Calculated properties

gas-phase ligand-exchange reaction TiH3Cl + AlH3 → TiH4 + AlH2Cl by PW6B95-D3(BJ)//ωB97X-D3(BJ) (remark: not checked against measurements) -> heat of reaction ΔH at 298 K 52.8 kJ mol⁻¹
gas-phase ligand-exchange reaction AlHF2 + SiH4 → AlH2F + SiH3F by CCSD(T)//ωB97X-D3(BJ) (remark: not checked against measurements) -> heat of reaction ΔH at 298 K 63.5 kJ mol⁻¹
oxidative addition reaction Co(CH2CHCH2)(CO)2 + SiH2Cl2 → Co(CH2CHCH2)(SiH2Cl)Cl(CO)2 in the gas phase by PW6B95-D3(BJ)//ωB97X-D3(BJ) (remark: the same calculation in ωB97M-V missed its lab check on transition metals' reaction enthalpies; a species has a lower, rearranged form; the path may end in a higher isomer of the product) -> heat of reaction ΔH at 298 K 14.2 kJ mol⁻¹
the gas-phase ligand exchange Pt(CH3)2(CO)2 + AlH3 → PtH(CH3)(CO)2 + AlH2(CH3) by ωB97M-V//ωB97X-D3(BJ) (remark: not checked against measurements) -> heat of reaction ΔH at 298 K -47.9 kJ mol⁻¹, reaction Gibbs energy Δ_rG at 100 °C and 1 bar -59.0 kJ mol⁻¹, reaction Gibbs energy Δ_rG at 200 °C and 1 bar -62.0 kJ mol⁻¹, reaction Gibbs energy Δ_rG at 300 °C and 1 bar -64.9 kJ mol⁻¹, reaction Gibbs energy Δ_rG at 400 °C and 1 bar -67.9 kJ mol⁻¹
gas-phase oxidative addition Rh(C2H4)(acac) + CH3OH → RhH(C2H4)(CH3O)(acac), acac = pentane-2,4-dionate, acac: acetylacetonate by PBE0-D3(BJ)//ωB97X-D3(BJ) (remark: the same calculation in ωB97M-V missed its lab check on transition metals' reaction enthalpies) -> heat of reaction ΔH at 298 K -31.8 kJ mol⁻¹
gas-phase protolysis Sc(Me-amd)3 + N2H4 → Sc(Me-amd)2(NH2NH) + HMe-amd, HMe-amd: N,N'-dimethylacetamidine, Me-amd: N,N'-dimethylacetamidinate by PBE0-D3(BJ)//ωB97X-D3(BJ) (remark: the same calculation in ωB97M-V missed its lab check on transition metals' reaction enthalpies) -> heat of reaction ΔH at 298 K 52.9 kJ mol⁻¹
gas-phase protolysis Ni(CH2CHCH2)2 + CH3C(O)OH → Ni(CH2CHCH2)(CH3C(O)O) + CH3CHCH2 by r2SCAN-D4//ωB97X-D3(BJ) (remark: the same calculation in ωB97M-V missed its lab check on transition metals' reaction enthalpies) -> heat of reaction ΔH at 298 K -31.9 kJ mol⁻¹
the gas-phase oxidative addition Ru(cymene) + HF → RuH(cymene)F, cymene: p-cymene by PW6B95-D3(BJ)//ωB97X-D3(BJ) (ωB97X-V for some structures) (remark: the same calculation in ωB97M-V missed its lab check on transition metals' reaction enthalpies) -> heat of reaction ΔH at 298 K -171.7 kJ mol⁻¹
reaction of Mo(OH)F5 with H2O to form Mo(OH)2F4 and HF in the gas phase by CCSD(T)//ωB97X-D3(BJ) (remark: the same calculation in ωB97M-V missed its lab check on transition metals' reaction enthalpies) -> heat of reaction ΔH at 298 K 1.9 kJ mol⁻¹
the gas-phase protolysis Pt(MeCp)(CH3)3 + PH3 → Pt(MeCp)(CH3)2(PH2) + CH4 by ωB97M-V//ωB97X-D3(BJ) (remark: this method missed its lab check on transition metals' reaction enthalpies) -> heat of reaction ΔH at 298 K -85.3 kJ mol⁻¹, reaction Gibbs energy Δ_rG at 100 °C and 1 bar -81.2 kJ mol⁻¹, reaction Gibbs energy Δ_rG at 200 °C and 1 bar -80.4 kJ mol⁻¹, reaction Gibbs energy Δ_rG at 300 °C and 1 bar -79.6 kJ mol⁻¹, reaction Gibbs energy Δ_rG at 400 °C and 1 bar -78.8 kJ mol⁻¹
reaction of IrF6 with CH3SH to form Ir(CH3S)F5 and HF in the gas phase by ωB97M-V//ωB97X-D3(BJ) (remark: this method missed its lab check on transition metals' reaction enthalpies; spin-contaminated; a ground state's spin is unsure; strong spin-orbit coupling is left out) -> heat of reaction ΔH at 298 K -126.5 kJ mol⁻¹, reaction Gibbs energy Δ_rG at 100 °C and 1 bar -127.2 kJ mol⁻¹, reaction Gibbs energy Δ_rG at 200 °C and 1 bar -127.3 kJ mol⁻¹, reaction Gibbs energy Δ_rG at 300 °C and 1 bar -127.6 kJ mol⁻¹, reaction Gibbs energy Δ_rG at 400 °C and 1 bar -127.9 kJ mol⁻¹
the gas-phase abstraction Si(CH3)3(N(CH3)2) + O → Si(CH3)3(N(CH2)(CH3)) + OH by r2SCAN-D4//ωB97X-D3(BJ) -> heat of reaction ΔH at 298 K -74.3 kJ mol⁻¹
reaction of MoBr4 with HCOOH to form Mo(HCOO)Br3 and HBr in the gas phase by ωB97M-V//ωB97X-D3(BJ) (remark: this method missed its lab check on transition metals' reaction enthalpies) -> heat of reaction ΔH at 298 K 17.0 kJ mol⁻¹, reaction Gibbs energy Δ_rG at 100 °C and 1 bar 20.8 kJ mol⁻¹, reaction Gibbs energy Δ_rG at 200 °C and 1 bar 21.2 kJ mol⁻¹, reaction Gibbs energy Δ_rG at 300 °C and 1 bar 21.3 kJ mol⁻¹, reaction Gibbs energy Δ_rG at 400 °C and 1 bar 21.2 kJ mol⁻¹
gas-phase silylation Cu(P(CH3)3)(acac) + Si2H6 → Cu(P(CH3)3)(SiH3) + SiH3OC(CH3)(CHC(CH3)(O)), acac: acetylacetonate by ωB97M-V//ωB97X-D3(BJ) (remark: not checked against measurements) -> heat of reaction ΔH at 298 K 35.8 kJ mol⁻¹, reaction Gibbs energy Δ_rG at 100 °C and 1 bar 31.3 kJ mol⁻¹, reaction Gibbs energy Δ_rG at 200 °C and 1 bar 30.4 kJ mol⁻¹, reaction Gibbs energy Δ_rG at 300 °C and 1 bar 29.6 kJ mol⁻¹, reaction Gibbs energy Δ_rG at 400 °C and 1 bar 28.9 kJ mol⁻¹
the gas-phase ligand exchange SiBr4 + AlI3 → SiBr3I + AlBrI2 by CCSD(T)//ωB97X-D3(BJ) (remark: not checked against measurements) -> heat of reaction ΔH at 298 K 1.4 kJ mol⁻¹
gas-phase ligand exchange Ru(Me-amd)2(CO)2 + SiH2I2 → Ru(Me-amd)I(CO)2 + SiH2IN(C(CH3)(NCH3))(CH3), Me-amd: N,N'-dimethylacetamidinate by r2SCAN-D4//ωB97X-D3(BJ) (ωB97X-V for some structures) (remark: not checked against measurements) -> heat of reaction ΔH at 298 K -8.1 kJ mol⁻¹